First-principles data

Calculations on HgOHF (P2_12_12_1) (at a temperature of 300 K) with r²SCAN yield a lattice contribution to the thermal conductivity parallel to a of 1.7 W/mK, a κ_ph ∥ b of 1.0 W/mK and a c-axis lattice thermal conductivity of 4.0 W/mK.
With r²SCAN+rVV10, we obtain for TmCsSiS4 (P2_12_12_1) (at a temperature of 600 K) a lattice thermal conductivity of 0.57 W/mK, a κ_lat without phonon-isotope scattering of 0.57 W/mK, a κ_L at 100 nm grain size of 0.53 W/mK, a lattice thermal diffusivity α_L of 0.37 mm²/s, an isochoric volumetric heat capacity of 1.54 MJ/(m³ K) and an anharmonic phonon linewidth as a percentage of phonon frequency (weighted by heat capacity) of 4.9.
Calculations on YSiF7 (P21) with r²SCAN yield a r.m.s. amplitude of vibration of fluorine parallel to the a axis at 298 K of 0.112 Å, a F rms displacement from equilibrium along b, ⟨u_b²⟩^(1/2), at 298 K of 0.116 Å and a F c-axis RMS displacement at 298 K of 0.097 Å.
With HSE, we obtain for the Ga 2p3/2 core level of ordered Ga0.25Al0.75N (Pm) a binding energy with respect to the top of the valence band of 1111.98 eV.
Calculations on holes in the valence band of Hf2ZnSrN4 (Cmcm) with r²SCAN + spin-orbit coupling (remark: The undoped crystal's own electrons and holes change the coefficient by 10 μV/K or more up to 10¹⁸ per cm³ at 900 K, and the second set's often at heavier doping and lower temperature too. Those values hang on the gap, and on giving electrons and holes the same relaxation time. r2SCAN usually makes a gap too narrow. HSE06 gives these bands a gap of 1.57 eV) yield a peak thermoelectric power factor per relaxation time at room temperature of 15 ×10¹⁰ W/(m K² s), a peak thermoelectric power factor per relaxation time at 600 K of 32 ×10¹⁰ W/(m K² s) and a peak thermoelectric power factor per relaxation time at 900 K of 45 ×10¹⁰ W/(m K² s).
With r²SCAN, we obtain for ordered ZnTe0.125Se0.875 (F-43m) (at a temperature of 300 K) a cubic anharmonic force as a percentage of the harmonic force at classical thermal displacements of 21 and a percent 4-phonon contribution to τ⁻¹ of heat-carrying phonons of 14.
Calculations on SrCuPS4 (I-4) with r²SCAN and r²SCAN+rVV10 yield a static dielectric constant ε_0 of 10.3.
With r²SCAN + spin-orbit coupling, we obtain for holes in the valence band of CaCl2·2H2O (Pbcn) a peak thermoelectric power factor per relaxation time at room temperature of 26 ×10¹⁰ W/(m K² s), a peak thermoelectric power factor per relaxation time at 600 K of 30 ×10¹⁰ W/(m K² s) and a peak thermoelectric power factor per relaxation time at 900 K of 26 ×10¹⁰ W/(m K² s).
Calculations on WGe2 (Pnma) (at a temperature of 600 K) with r²SCAN (remark: metallic, and in good metals electrons carry most of the heat; by r2SCAN, their part is 20 W/(m K) at 300 K; the lattice part leaves out scattering by electrons, so may be too high) yield a phonon thermal conductivity in the a direction inside one 100 nm grain of 5.0 W/mK, a b-axis κ_ph within one 100 nm crystallite of 7.5 W/mK and an intragrain lattice thermal conductivity along c for a grain size of 100 nm of 6.0 W/mK.
With r²SCAN and r²SCAN+rVV10, we obtain for Al2GaSb3 (Cc) (remark: signs depend on the cell's orientation) a linear electro-optic coefficient r23 of 1.50 pm/V, a linear electro-optic coefficient r13 of 1.49 pm/V, a linear electro-optic coefficient r53 of -0.01 pm/V and a linear electro-optic coefficient r31 of 0.01 pm/V.
With r²SCAN + spin-orbit coupling, we obtain for electron carriers in Ga2CaAs2O7 (R32) a peak thermoelectric power factor per relaxation time at room temperature of 14 ×10¹⁰ W/(m K² s), a peak thermoelectric power factor per relaxation time at 600 K of 25 ×10¹⁰ W/(m K² s) and a peak thermoelectric power factor per relaxation time at 900 K of 29 ×10¹⁰ W/(m K² s).
With r²SCAN+U, we obtain for IrCoLaO6 (P312) a minimum Co–O interatomic distance of 1.90 Å, a minimum Ir–O interatomic distance of 1.93 Å and a minimum La–O interatomic distance of 2.43 Å.
With r²SCAN, we obtain for Y5Ge2O12 (C2/m) (remark: In frozen waves, with the same functional and other k-points, the mode nearest to the one at 95 cm⁻¹ lies at 113, so that frequency is doubtful) a pressure coefficient of the highest-frequency mode of 5.1 cm-1/GPa, a Grüneisen constant of the highest-frequency vibration of 1.25, a lowest Grüneisen parameter among modes from 50 cm-1 upward of 0.4 and an elastic bulk modulus of 166 GPa.
With r²SCAN, we obtain for Be2BO3F (R-3c) a vibrational Helmholtz energy A_vib at 50 K of 117 meV/atom, a vibrational Helmholtz energy A_vib at 100 K of 116 meV/atom, a vibrational Helmholtz energy A_vib at 200 K of 111 meV/atom, a vibrational Helmholtz energy A_vib at 298 K of 102 meV/atom, a vibrational Helmholtz energy A_vib at 600 K of 48 meV/atom and a vibrational Helmholtz energy A_vib at 1000 K of -72 meV/atom.
With r²SCAN, we obtain for CaZn2N2 (P-3m1) a √⟨u²⟩ per Cartesian component for Ca at 298 K of 0.074 Å, a √⟨u²⟩ per Cartesian component for Zn at 298 K of 0.077 Å and a √⟨u²⟩ per Cartesian component for N at 298 K of 0.072 Å.
Calculations on D024 Pd3Ti with r²SCAN yield a resistivity temperature coefficient α at room temperature of 0.37 % per K, a volume resistivity at 77 K of 5.1 μΩ cm, a ρ_wire (8 nm, 300 K, best of three axes) of 87 μΩ cm, a current-weighted electron mean free path at room temperature of 19 nm, a Drude momentum relaxation time at room temperature of 25 fs and an electronic part of the thermal conductivity at room temperature derived from the electrical resistivity via the W–F law of 20 W/mK.